Q: What does RPBE on PBEsol geometries give for He interstitial at the 1/2⟨111⟩ edge dislocation in molybdenum [Im-3m, #229] (b = 1/2⟨111⟩, line direction ⟨112⟩, slip plane (110), defect spacing of 7.7 Å along the line) (remark: the same calculation in r2SCAN missed its lab check in other metals)?
A: The segregation energy to the dislocation, sign chosen so that positive means attraction is 2.23 eV.

Task: estimate the DFT (PBEsol) result for tantalum replacing rhodium at the pure edge (1/2)⟨110⟩ dislocation in rhodium metal [Fm-3m, #225] (b = 1/2⟨110⟩, line direction ⟨112⟩, slip plane (111), defect spacing of 9.3 Å along the line) (remark: the same calculation in r2SCAN missed its lab check in other metals).
Answer: segregation energy to the dislocation, sign chosen so that positive means attraction 0.48 eV

Task: estimate the HSE06 on r2SCAN geometries result for oxygen interstitial at the 90° Shockley partial in silicon [Fd-3m, #227] (Burgers vector 1/6⟨112⟩, line along ⟨110⟩, glide plane (111), core structure: glide set, with the single-period reconstruction, one defect per 15.4 Å of line) (remark: the same calculation in r2SCAN missed its lab check; may be wrong, to judge by measurements).
Answer: binding energy to the dislocation in charge state 0 (positive = attractive) 0.93 eV

Q: What does RPBE on PBEsol geometries give for titanium replacing copper at the pure edge (1/2)⟨110⟩ dislocation in copper [Fm-3m, #225] (b = 1/2⟨110⟩, line direction ⟨112⟩, slip plane (111), defect spacing of 8.7 Å along the line) (remark: the same calculation in r2SCAN missed its lab check)?
A: The segregation energy to the dislocation, sign chosen so that positive means attraction is 0.17 eV.